Computed values

According to AK13, SrCaFeN2 (C2/m) has a magnetic moment per atom of 0.00 μB per atom.

According to HSE06, FeGaO4 (P21/c) (on the lattice of RuGaO4) has a magnetic moment per atom of 0.51 μB per atom.

According to LDA, tetragonal Co3Pd5 intermetallic (#123) ((001) biaxial strain, ε = -3%) has a magnetic moment per atom of 0.88 μB per atom.

At the LDA level, hexagonal IrCo6Pt intermetallic (#187) shows a magnetic moment per atom of 1.17 μB per atom.

According to PBEsol+SOC, trigonal rubidium cobalt chromium fluoride (RbCoCrF6) (#149) has a magnetic moment per atom of 0.67 μB per atom.

According to BEEF-vdW, Co3Pd (P-6m2) has a magnetic moment per atom of 1.39 μB per atom.

At the r2SCAN level, UNiP2 (P4/nmm) (+1% biaxial strain in the (001) plane) shows a magnetic moment per atom of 0.35 μB per atom.

According to LDA, orthorhombic titanium vanadium oxide (TiVO4) (#26) (with the lattice vectors of NbVO4) has a magnetic moment per atom of 0.17 μB per atom.

According to mBEEF, cubic MgErNi4 intermetallic (#216) has a magnetic moment per atom of 0.60 μB per atom.

At the HSE06 level, tetragonal magnesium chromium nickel oxide (Mg5CrNi2O8) (#123) shows a magnetic moment per atom of 0.46 μB per atom.

At the SOGGA level, rhombohedral Mn2SbBi (#166) (with the lattice vectors of Sc2SbBi) shows a magnetic moment per atom of 2.00 μB per atom.

According to PBEsol, hexagonal MnPtFe6 intermetallic (#187) (remark: doubtful) has a magnetic moment per atom of 0.27 μB per atom.

At the r2SCAN level, hexagonal dysprosium iron boride (DyFe3B2) (#191) (remark: doubtful: a reported test of magnetic order or of stability may not show what is said of it) shows a magnetic moment per atom of 1.67 μB per atom.

According to r2SCAN, tetragonal cobalt platinum silicide (Co4PtSi5) (#83) has a magnetic moment per atom of 0.25 μB per atom.

At the PBEsol level, monoclinic CoPtAl2 intermetallic (#4) (under uniaxial strain of -0.75% in the [100] direction) shows a magnetic moment per atom of 0.14 μB per atom.

At the r2SCAN level, triclinic vanadium oxide (V8O15) (#2) (under uniaxial strain of +1.5% in the [010] direction) shows a magnetic moment per atom of 0.43 μB per atom.

According to SOGGA, VO2 (Fmm2) has a magnetic moment per atom of 0.19 μB per atom.

According to LDA, RbNaRuF6 (P312) has a magnetic moment per atom of 0.22 μB per atom.

At the TASK level, U3O8 (P-62m) shows a magnetic moment per atom of 0.18 μB per atom.

According to SCAN+rVV10, orthorhombic ordered MnSe0.5Te0.5 (#59) ((001) biaxial strain, ε = +3%) (remark: not the ground state) has a magnetic moment per atom of 2.50 μB per atom.

At the r2SCAN level, tetragonal UPt2In intermetallic (#139) shows a magnetic moment per atom of 0.00 μB per atom.

At the LDA level, CrS (P63/mmc) (on the lattice of CrSe) shows a magnetic moment per atom of 1.48 μB per atom.

According to HISS, Co2FePd (P4/nmm) has a magnetic moment per atom of 1.80 μB per atom.

According to r2SCAN+rVV10, Fe7Ru (Fm-3m) has a magnetic moment per atom of 2.66 μB per atom.